Computed values

Within AM05, a Be substitutional in Al (I4/mmm, tetragonal) (1 out of 36) (remark: doubtful: it includes the strain energy of another functional's geometry) is found to have a substitutional energy of 0.69 eV.
Within WC, As substituting for Ge in Hf2PdGe2 (P4/mbm) (1 in 12) (remark: doubtful: it includes the strain energy of another functional's geometry) is found to have a substitutional energy of 0.13 eV.
Within DFT (r2SCAN), an In substitutional on Al in Mg2RhAl4Ge2 (C2/m, monoclinic) (1 out of 16) is found to have a substitutional energy of 0.88 eV.
Within DFT-PBEsol, V substituting for Nb in a sheet of NbS2 (1 in 12) is found to have a substitutional energy of 0.57 eV.
Within hybrid DFT (HSE06), an In substitutional on Pb (site 1 of 2) in Pb7SnS8 (I4/mmm, tetragonal) (1 out of 14) (remark: doubtful: it includes the strain energy of another functional's geometry) is found to have a substitutional energy of 0.59 eV.
Within BEEF-vdW, P substituting for As (site 2 of 2) in Cs2Mo3As3 (P-6m2) (1 in 12) (remark: doubtful: it includes the strain energy of another functional's geometry) is found to have a substitutional energy of -0.20 eV.
In substituting for Zn in ZnN6 (P1) (1 in 4) was studied in DFT-PBEsol (remark: doubtful: the cell isn't fully relaxed), where its substitutional energy equals 1.56 eV.
A Hg substitutional on Cu in CuCdAlTe3 (Cm, monoclinic) (1 out of 6) was studied in DFT (r2SCAN) (remark: doubtful), where its substitutional energy equals 1.09 eV.
Within r2SCAN+SOC, a Zn substitutional on Nb in NbS (P3m1, trigonal) (1 out of 18) (remark: doubtful: it includes the strain energy of another functional's geometry) is found to have a substitutional energy of 1.77 eV.
Within MS1, a Ga substitutional on Zn (site 2 of 4) in ordered Cd0.125Hg0.375Zn0.5S (P3m1, trigonal) (1 out of 12) (remark: doubtful: it includes the strain energy of another functional's geometry) is found to have a substitutional energy of 1.22 eV.
Within DFT (r2SCAN), Te substituting for Sb (site 3 of 3) in In2Al4As3Sb3 (P3m1) (1 in 12) (remark: doubtful) is found to have a substitutional energy of 0.11 eV.
A Zn substitutional on Al (site 3 of 4) in NbMoCoAl9 (P312, trigonal) (1 out of 27) was studied in mBEEF (remark: doubtful: it includes the strain energy of another functional's geometry), where its substitutional energy equals 0.71 eV.